Calculated properties

Q: What does rVV10 give for BiSbTe5 in Cm, No. 8 (uniaxial strain ∥ [010]: -3%)?
A: The average volume per atom is 37 Å³/atom.

Task: estimate the HSE06 result for CaZn4 intermetallic in I4/mmm, No. 139.
Answer: average volume per atom 20 Å³/atom

Q: What does rVV10 give for ScSeF in C2/m, No. 12 (+2.25% (001) biaxial strain)?
A: The average volume per atom is 19 Å³/atom.

Q: What does HSE06 give for ZnCd3Se3Te in Cm, No. 8?
A: The average volume per atom is 29 Å³/atom.

Task: estimate the HISS result for LaCo3Pd2 in Cmmm (-3% uniaxial strain along [010]) (remark: doubtful: the cells may be in different spin or electronic states, so their differences needn't come from the stated change).
Answer: average volume per atom 18 Å³/atom

Task: estimate the LDA result for SrPt2In2 intermetallic in I4/mmm, No. 139.
Answer: average volume per atom 22 Å³/atom

Q: What does r²SCAN+D3(BJ) give for YFI2 in P63/mmc?
A: The average volume per atom is 28 Å³/atom.

Task: estimate the TPSS result for cubic MoBaO3.
Answer: average volume per atom 13 Å³/atom